[a mean-field microkinetic model on optB88-vdW//rev-vdW-DF2 (worse than guessing on published processes)] three-step thermal ALD of TiAl on the aluminum-terminated (110) surface of γ-TiAl with Ti(N(CH3)2)4, Al(CH3)3 and H2 dosed in that order, doses: 10 Pa for 2 s then 100 Pa for 10 s then 100 Pa for 10 s, with 5 s purges (remark: this model missed its lab check; the model has no sink for the precursor's carbon, so any that stays limits growth; saturation is unsure, as dense layers rebuild the surface; no growth of TiAl, with solid AlN favoured; that may be false, as this functional puts deposition too far uphill; not yet steady): net Al growth per cycle (400 °C) = 0.43 atoms/nm², net Ti growth per cycle (400 °C) = 0.00 atoms/nm²
[RPBE//rev-vdW-DF2] AlHI2 adsorbed on the Al/Co termination of CoAl(110) (remark: the same calculation in rev-vdW-DF2 missed its lab check on binding energies; an adsorbate has partly split; some starts fell apart, so it may be short-lived): harmonic free energy of adsorption at 10 Pa (200 °C) = -0.79 eV, harmonic free energy of adsorption at 10 Pa (300 °C) = -0.52 eV, harmonic free energy of adsorption at 10 Pa (400 °C) = -0.25 eV
[LDA + Kubo-Greenwood on PBEsol geometries] Ti in #194, randomly distributed N interstitials, c = 3.1/100 per lattice site, no phonons, direction-averaged (remark: not checked against measurements; the extrapolation to zero broadening is over 20% unsure; may be somewhat high, as the method gives the perfect crystal a resistivity too): residual resistivity = 35.7 μΩ cm, residual resistivity per defect concentration = 11 μΩ cm per % of sites
[rev-vdW-DF2] NMe3 adsorbed on TiN(111), with a full layer of O in the places of the next N, coverage 1.08 × 10¹⁴ cm⁻², molecular state (remark: an idealized termination; a bond of the surface opens): shortest bond from adsorbate N to surface Ti = 2.14 Å
[PBEsol ΔSCF on r2SCAN+rVV10 geometries] α-cristobalite SiO2 (101) with silanol number α_OH = 4.9 nm⁻² (single silanols), surface O atom (bonded to Si, and to Si of the adsorbate; level with the adsorbate-free surface's top heavy atom) beside the adsorbed product of the step O-SiMe2(NMe2)* + O3 → O-SiMe(NMe2)(CH2-OOOH)* (earlier: SiMe2(NMe2)2 binds at O-H and loses NMe2 as HNMe2), 0.61 nm⁻² coverage (remark: its lab check passed, but had no case like this; the product may have lower forms): core-level O 1s binding energy (from the vacuum level of the adsorbate-free surface, calibrated to one measured line) = 537.79 eV, core-level O 1s binding-energy shift (relative to the substrate's own line) = -0.15 eV
[r2SCAN] V_O containing one H in amorphous In_1Ga_3Zn_6O_x, q = 0, H–Ga = 1.69 Å, H–Zn = 1.76 Å, nearest O at 2.62 Å from H (remark: a learned potential made the glass): Bader charge of H = -0.48 e
[HSE06] monoclinic ZrO2, carbon at the oxygen position, charge +1, spin 1/2, on the O site with 3 Zr at a mean 2.09 Å, about C1 symmetry, nucleus: O with 4 Zr at 2.12 to 2.30 Å, 2.6 Å from the atom with the most spin (remark: this charge is never the stable one): isotropic ¹⁷O hyperfine coupling a = -9.12 MHz, axial ¹⁷O hyperfine coupling b (A∥ = a + 2b) = -3.12 MHz, net spin on the atom (in its Voronoi cell) = 0.023 electrons, net s spin on the atom (in its PAW sphere) = 0.001 electrons, net p spin on the atom (in its PAW sphere) = 0.012 electrons
[optB88-vdW//r2SCAN+rVV10] (2×1)-O/W(110) with 1/2 ML of O at 3-fold sites, reaction BuSH → SBu* + H* (by S-H scission, with the H going to the surface's O; BuSH = butanethiol), 1.13 nm² surface unit cell (remark: not checked against measurements): reaction energy (from the separated reactants to the adsorbed products) = -1.45 eV